DFT results

Formula	Symmetry	System	Functional	Remark	Result
bare (100)-oriented copper surface	-	C atom (in C2H6N; bonded to 3 H and N; one of 2 alike) of the adsorbed product of the step SiMe3(NMe2) → SiMe3* + NMe2*, at a coverage of 0.99/nm²	RPBE ΔSCF on r2SCAN+rVV10 geometries	not checked against measurements; the product may have lower forms	C 1s binding energy plus the adsorbate-free surface's work function, minus the 1s binding energy of C bonded to 3 H and one N in gas-phase Me3SiNMe2 -1.71 eV
clean Mo(110) vs. a-Si3N4, σ(NH2) = 4.3 nm⁻², σ(NH) = 4.3 nm⁻²	-	initial uptake of Mo(CO)6 after the inhibitor butanal (100 Pa; a full layer wherever it stays), under 10 Pa of precursor	transition-state theory on r2SCAN+rVV10 (no better than guessing on published processes)	this method missed its lab check on sticking probabilities; first steps on ideal surfaces, not a film's selectivity; one patch of a glass that a learned potential made; the slab has a lower form; this approach missed its lab check on selectivity; uptake on Mo(110) may be too low	log10 of the uptake rate ratio of Mo(110) to Si3N4 at 150 °C -39.7; log10 of the uptake rate ratio of Mo(110) to Si3N4 at 250 °C -32.7; log10 of the uptake rate ratio of Mo(110) to Si3N4 at 350 °C -28.0
Ga-substituted Si3Ge (P-4m2, 3.12% of Ge atoms replaced, dopant density 3.8×10²⁰ cm⁻³)	-	ordered alloy, neutral dopants in a periodic supercell, undoped r2SCAN lattice parameters, without SOC	LAK on r2SCAN geometries	not checked against measurements	impurity scattering potential for holes (rms matrix element times cell volume) at q = 0.49 Å⁻¹ and 0.25 eV from the valence band edge 28 eV Å³
BH* dissociation to B* and H* on the Ni(111) surface	-	-	RPBE//rev-vdW-DF2	not checked against measurements	reaction energy E_rxn, non-interacting separate adsorbates 0.51 eV
Ni5Al3	Cmmm	Ni on Al's site paired with one Al vacancy, with the a axis shorter than b	r2SCAN + transition-state theory with r2SCAN vibrations	this method missed its lab check on diffusion in compounds; a lower path may exist; a lower form of the defect may exist	lg D of the migrating defect in the [010] direction (b axis), D in cm² s⁻¹, 300 °C -19.1
CHCHC(C)O* dissociation to CCHC(C)O* + H* at the (10-15) surface of ruthenium	-	-	r2SCAN+rVV10//rev-vdW-DF2	not checked against measurements	reaction energy E_rxn, non-interacting separate adsorbates -0.41 eV
amorphous Ga-Zn oxide (Ga:Zn = 1:2)	-	O atom (bonded to 1 Ga and 2 Zn; 1.63 Å from the defect) at interstitial H (charge -1; as a hydroxyl; nearest metals Ga at 2.4 Å, Zn at 2.5 Å, Zn at 2.5 Å, Zn at 2.6 Å and Zn at 3.0 Å)	LAK on r2SCAN geometries	such values missed their lab check; a learned potential made the glass; it may ionize in a larger cell; metals trap two of the electrons, and in HSE06 such forms are almost never as stable as charge +1	¹⁷O QCC (C_Q) 3.33 MHz
180° DW on (110) in tetragonal PbTiO3	-	with a and b clamped to SrTiO3	DFT-r2SCAN	the same calculation in r2SCAN+rVV10 missed its lab check	δ_DW (2ξ of tanh profile) 2.5 Å
α-Ta2C	P-3m1	r2SCAN structure	r2SCAN + spin-orbit coupling + Boltzmann transport with a constant mean free path	the same calculation in r2SCAN missed its lab check	apparent Hall density at T = 295 K based on the magnitude of the average R_H 0.261 ×10²² cm⁻³; μ_H(295 K) per nm of mean free path 7.84 cm2/V·s
In-Ga-Zn oxide (amorphous, 4:1:1 metal atomic ratio)	-	In atom (neighbours O at 2.05, 2.15, 2.17 and 2.30 Å; H at 1.86 Å; nearest metal Zn at 3.42 Å; 1.86 Å from the defect) at an O vacancy holding one H (charge +1; as H on metal; the missing O was bonded to 2 In and 1 Ga; nearest metals In at 2.0 Å, In at 2.2 Å, Ga at 2.9 Å, In at 3.3 Å and In at 3.9 Å)	LAK on r2SCAN geometries	such values missed their lab check, which had only other elements; a learned potential made the glass; includes a lasting rearrangement of the glass	¹¹⁵In NMR quadrupolar coupling parameter C_Q -251 MHz; quadrupolar asymmetry parameter η_Q 0.64
N2O on 1 ML H-capped Si(110) (one H atop each top Si)	-	not dissociated, surface concentration 0.80E14 cm-2	rev-vdW-DF2//r2SCAN+rVV10	not checked against measurements; at best metastable, as a reacted form is lower in r2SCAN+rVV10	adsorption energy E_ads (negative = exothermic) -0.13 eV
two-atom system of uncharged Rb and Ag in free space	-	ΔE = E_pair − ΣE_atom, lowest electronic state identified	scalar-relativistic r2SCAN	not checked against measurements	interaction energy at a separation of 1.3 Å 53.48 eV; interaction energy at a separation of 1.4 Å 35.31 eV; interaction energy at a separation of 1.5 Å 23.33 eV; interaction energy at a separation of 1.6 Å 15.37 eV; interaction energy at a separation of 1.8 Å 6.481 eV; interaction energy at a separation of 2 Å 2.393 eV